[vdW-DF3-opt1] tetragonal La₅Cu₄P₄O₄Cl₂ (I4/mmm), Cl_{Cu}⁰, supercell size: 38 atoms, reference: pure elements (remark: doubtful: it includes the strain energy of another functional's geometry): E_f = 0.31 eV
[HSE] tetragonal CrTi₂ZrN₄ (P4/mmm), V_{N}⁰ (next to 4 Ti and 2 Zr), supercell size: 32 atoms, reference: pure elements (remark: doubtful: it includes the strain energy of another functional's geometry): E_f = 2.61 eV